Simulation summary

Compound & Case & Method & Remark & C_Q(¹⁷O) [MHz] \\
\hline
non-crystalline In–Ga–Zn oxide with [In]:[Ga]:[Zn] = 3:2:1 & O atom (bonded to 1 In and 2 Ga; to 2 In and 2 Ga without the defect; 3.04 Å from the defect) at an O vacancy holding one H (charge -1; as H on metal; the missing O was bonded to 1 In, 1 Ga and 1 Zn; nearest metals In at 1.7 Å, Ga at 1.8 Å, Ga at 2.7 Å, Ga at 3.1 Å and In at 3.7 Å) & LAK on r2SCAN geometries & such values missed their lab check; a learned potential made the glass; metals trap two of the electrons, and in HSE06 such forms are almost never as stable as charge +1; includes a lasting rearrangement of the glass & 4.63 \\